When an O atom (of a hydroxyl; neighbours Zn at 2.10 Å (which has 5 O), In at 2.16 Å (6 O), In at 2.23 Å (5 O); H at 0.977 Å; 0.98 Å from the defect) at interstitial H (charge +1; as a hydroxyl; nearest metals Zn at 2.4 Å, Zn at 2.5 Å, Zn at 2.5 Å, In at 2.6 Å and In at 2.7 Å) in non-crystalline In–Ga–Zn oxide with [In]:[Ga]:[Zn] = 5:1:3 (1 eV broadening, energy scale calibrated to ZnO's measured peak) is calculated with LAK with a full core hole on r²SCAN geometries (remark: such values missed their lab check; a learned potential made the glass; the structure isn't a minimum in HSE06; includes a lasting rearrangement of the glass), the oxygen K-edge XAS onset (0.25 Mb cross-section threshold) is 533.57 eV, the O K-edge XAS intensity-weighted average energy (IWAE, 528–548 eV) is 539.49 eV, the position of the 1st of 3 absorption peaks at the O K edge is 535.6 eV, the O K-edge photoabsorption peak location (no. 2 of 3) is 538.7 eV and the position of the 3rd of 3 oxygen K-edge X-ray absorption peaks is 542.8 eV.
When an Al atom (in AlCl2; bonded to 2 Cl, and to 2 O of the surface) of reacted AlCl3 (split into AlCl2 (on Hf and O) and Cl (on Hf)) on bare monoclinic HfO2(001) (coverage 0.95 per nm²) is calculated with r²SCAN ΔSCF on r²SCAN+rVV10 geometries (remark: its lab check passed, but had no case like this; the surface is metastable, as it has a lower form; its calibration, in a metal, may not carry over; other products may be lower), the EB(Al 2p3/2) (adsorbate-free surface E_vac = 0, calibrated to one experimental line) is 79.46 eV.
When Ni on C's site in C (Fd-3m) (charge -1, spin 3/2, about Td symmetry, nucleus: C with 4 C at 1.52 to 1.54 Å, 5.05 Å from the atom with the most spin, mean of 12 alike) is calculated with HSE, the carbon-13 contact hyperfine coupling is 1.13 MHz, the ¹³C anisotropic hyperfine parameter b (A∥ = a + 2b) is 0.29 MHz, the Voronoi spin population of the atom is 0.004 electrons, the atomic s spin population ρs (PAW sphere) is 0.001 electrons and the integrated p spin density inside the atomic PAW sphere is 0.002 electrons.
When S-site As (As_S) in ordered ZnSe₀.₂₅S₀.₇₅ (P4̄3m, no. 215) (an ordered alloy, in the growth that favours it most, with chemical potentials relative to the elements of -0.22 eV for As and -1.75 eV for S) is calculated with r²SCAN with HSE06 band edges + a polaron self-interaction correction (remark: not checked against measurements), the formation energy in the 0 charge state with the Fermi level at the valence band maximum is 1.09 eV.
We ran DD-PBE0 on HSE06 geometries on Ti-site Ir (Ir_Ti) in tetragonal SrTiO₃ (I4/mcm, no. 140) (charge +2, spin 3/2, about C1 symmetry, nucleus: O with 1 Ir at 1.89 Å, 1 Ti at 2.12 Å and 2 Sr at 2.67 to 2.77 Å, 1.89 Å from the atom with the most spin, mean of 2 alike) (remark: some of the distortion may be the host's own) and found that its isotropic hyperfine interaction with the oxygen-17 nucleus is -4.37 MHz, its ¹⁷O anisotropic hfi parameter (A∥ − a)/2 is 6.28 MHz, its oxygen-17 quadrupole coupling constant (QCC) is -5.07 MHz and its Voronoi spin population of the atom is 0.226 electrons.
We ran r²SCAN on an O atom (bonded to 3 Ga; 2.97 Å from the defect) at an O vacancy holding two H (charge 0; as two H on metals; the missing O was bonded to 2 Ga and 2 Zn; nearest metals Zn at 1.7 Å, Ga at 2.0 Å, Ga at 2.2 Å, Zn at 2.4 Å and Zn at 3.5 Å) in amorphous Ga-Zn-O with Ga:Zn = 2:1 (remark: not checked against measurements; a learned potential made the glass; with the core hole its sign may differ) and found that its O 1s binding energy shift in the initial-state approximation, relative to the O mean in the pristine film is 0.41 eV and its initial-state oxygen 1s core-electron binding energy minus that of the same atom without the defect is -0.09 eV.
We ran r²SCAN ΔSCF on r²SCAN+rVV10 geometries on a C atom (bonded to 3 H and Al; one of 2 alike) of intact adsorbed AlHMe2 on (2×1)-reconstructed Si(100) surface with each dimer atom capped by one Cl (coverage 0.85 per nm²) (remark: its lab check passed, but had no case like this; at best metastable, as a reacted form is lower) and found that its EB(C 1s) (adsorbate-free surface E_vac = 0, calibrated to one experimental line) is 288.11 eV.
We ran r²SCAN+rVV10//rev-vdW-DF2 on SiCl₄* → SiCl₃* + Cl* on the Si-terminated CoSi₂(111) surface with 1.3 iPr-amd/nm² preadsorbed (1.49 nm² cell, iPr-amd: N,N'-diisopropylacetamidinate) (remark: the same calculation in rev-vdW-DF2 missed its lab check on clean surfaces' barriers; the saddle is mainly another motion than the bond's breaking; the clean surface's cell may differ in width) and found that its ΔEa,app (covered − clean), with gas-phase reference states is -0.11 eV.